Simulation summary

When BiCuO3 [Pnma, orthorhombic] is calculated with r2SCAN + spin-orbit coupling, the valence-band spin splitting is 0.00 meV, the VB spin-splitting coefficient α is 0.00 eV Å, the conduction-band spin splitting Δc is 0.00 meV and the linear spin-splitting coefficient of the conduction band is 0.00 eV Å. We ran r2SCAN meta-GGA on PtGaSb [F-43m, cubic] and found that its real permittivity ε′ at 633 nm is 7.5 and its imaginary part of the relative permittivity at 633 nm is 15. We ran r2SCAN meta-GGA on Y3Ni4Ga4 [I-43m, cubic] and found that its interband ε2 at 3 eV is 15 and its interband ε2 at 5 eV is 7.3. We ran r2SCAN meta-GGA on MgNb2Ni9 [P4/mmm, tetragonal] and found that its CIELAB lightness L* is 84, its CIELAB a* is 1, its b* value is -1 and its CIELAB chroma C* is 1. When KAg2UCl8 [P-1, triclinic] is calculated with r2SCAN+U, the formation energy relative to the convex hull is 64 meV atom⁻¹ and the mass per unit volume is 3.46 g/cm³. When LiBa2Fe2N3 [C2/c, monoclinic] is calculated with r2SCAN meta-GGA, the average iron spin moment with its induced spin polarisation included is 2.93 Bohr magnetons. We ran r2SCAN + spin-orbit coupling on Fe7GaAl4 [P-3m1, trigonal] and found that its magnetocrystalline anisotropy K is 0.49 MJ/m³, its MAE is 0.066 meV per magnetic atom, its magnetocrystalline anisotropy field μ₀H_A is 0.96 T, its magnetic hardness parameter κ is 0.61, its theoretical (BH)_max is 326 kJ/m³ and its spin magnetization is 1.28 T. We ran r2SCAN+U on PbVF6 [P-1, triclinic] and found that its magnetization is 0.097 T. We ran r2SCAN meta-GGA on Ta6NbAl [Pm-3, cubic] and found that its stiffness coefficient c11 is 297 GPa, its stiffness coefficient c12 is 139 GPa and its stiffness coefficient c44 is 69.3 GPa. When CsH [Cmcm] is calculated with r2SCAN+rVV10 shifted to the HSE06 gap, the RI (long-wavelength limit) is 1.78, the high-frequency dielectric constant is 3.19, the refractive index n (λ = 589 nm) is 1.85, the long-wavelength Δn is 0.013, the Δn at 589 nm is 0.020 and the Abbe number is 16. Measurements on CsH (Fm-3m) find a refractive index of 1.28 (at 589 nm). When PbGaCl3 [C2/m] is calculated with HSE06 hybrid DFT, the theoretical minimum direct band gap is 3.77 eV, the theoretical SOC-corrected band gap is 3.12 eV and the theoretical minimum direct band gap with spin-orbit coupling is 3.24 eV. We ran r2SCAN meta-GGA on Ta7Al6 [R-3m, rhombohedral] and found that its dNN(Ta–Ta) is 2.46 Å, its dNN(Al–Al) is 2.56 Å and its shortest Ta–Al distance is 2.68 Å.